PBE+D3(BJ) gives monoclinic sodium hydroxide a calculated minimum vertical band gap of 3.168 eV.
revTPSS predicts that TiSnGe4O12 in C2 has a ΔHf of -1.87 eV/atom.
DFT (PBE) gives CuNbO3(100) in C2/m (7.6 Å thick) a mean NN distance of 1.851 Å, a film thickness measured between the outermost atomic centers of 7.275 Å and a closest atom–atom distance of 1.805 Å.
DFT (PBEsol) predicts that the neutral platinum vacancy (next to 8 Pt and 4 Rh) in Pt5Rh3 in I4/mmm (biaxially strained by -0.5% in the (001) plane, cell of 32 atoms) has a density of states N(E) averaged over approximately EF ± 0.4 eV of 1.519 states/eV per atom.
DFT (PBE) gives MgScGaO4 in R3m a K0 of 156 GPa.
DFT (r2SCAN) gives the (010) surface of CrNb2CN2 in Imm2 (4.3 Å film) a work function Φ of 3.44 eV.
DFT (PBE) gives HfSn(11-20) in R-3m (8.0 Å thick) a density of states N(E) averaged over approximately EF ± 0.2 eV of 0.513 states/eV per atom.
HSE06@PBE gives GaAlS3(100) in C2/m (15.1 Å thick) an ionization potential (IP) of 6.92 eV.
HSE06@PBE gives ilmenite-type cadmium metastannate a calculated electronic band gap of 2.45 eV. Measurements on it find a band gap of 3.07 eV (ilmenite).
PET-MAD-S 1.6+D3(BJ) (machine-learned potential) gives ordered BiSbSe0.5S1.5Te in Pm a ΔHf of -0.28 eV/atom.
DFT (PBEsol) predicts that TaW(100) in C2/m (16.0 Å thick) has a surface energy of 3.74 J/m2.
DFT (PBEsol) predicts that the (100) surface of WGe2 in I4/mmm (5.0 Å film) has a surface energy of 1.94 J/m2.
DFT (LDA) gives a gold-on-magnesium substitution (14-fold site) in ordered LiMg0.75Cd0.25 in R-3m (with 8.33% gold) a cell parameter a of 4.624 Å, a c of 22.77 Å, an average distance from the impurity site to the 14 nearest atoms of 2.945 Å and a per-atom volume change ΔV/V0 of -2.021 %.
DFT (PBEsol) gives VPd3Ni2Si2Ge in Pm (remark: doubtful: the cell and its end members may not have kept one structure) a mixing enthalpy with respect to Amm2 VPd3Ni2Si3 and Amm2 VPd3Ni2Ge3 of -17.81 meV per atom.
DFT (LDA) predicts that the (110) surface of MoGeSi in I4mm (4.6 Å film) has a mean NN distance of 2.505 Å, a film thickness measured between the outermost atomic centers of 2.542 Å and a closest atom–atom distance of 2.456 Å.
SevenNet-l3i5 (machine-learned potential) predicts that LaNiPt4 in Cmmm has a ΔHf of -0.71 eV/atom.
DFT (PBE) gives a copper-on-cobalt substitution in cobalt carbonate (CoCO3) in R-3c (1/8 substitution) a substitution energy of 0.55 eV.
DFT (LDA) predicts that zinc-blende aluminum arsenide(110) in F-43m (12.2 Å thick) has a surface energy of 0.91 J/m2.
DFT (PBE) predicts that TaSiC2(10-10) in P63mc (8.3 Å thick) has a work function Φ of 4.76 eV.
SCAN gives a 2D sheet of ordered Sn0.75Ge0.25C a CBM depth below vacuum of 3.30 eV.
DFT (PBE) gives In3Al3P3SbAs2 in P31m a K0 of 58 GPa.
DFT (r2SCAN) gives a phosphorus-on-oxygen substitution (4-fold site) in Na2Cu2TeO6 in C2/m (1/24 substitution) a cell parameter a of 5.863 Å, a b of 8.713 Å, a c of 6.039 Å, an average distance from the impurity site to the 2 nearest atoms of 2.225 Å and a per-atom volume change ΔV/V0 of 3.783 %.
EAM (force field) gives Ti2CuAl in P4/mmm a G_Hill of 26.64 GPa, a Hill Young's modulus EH of 72.30 GPa, an elastic constant C11 of 117.7 GPa, an elastic constant C12 of 55.27 GPa, an elastic constant C13 of 79.15 GPa and an elastic constant C33 of 95.53 GPa.
DFT (LDA) predicts that a neutral selenium antisite on the molybdenum site (next to 6 Se) in MoSeTe in P-6m2 (24-atom supercell) has a highest spin magnetic moment among all atomic sites of 0.000 μB.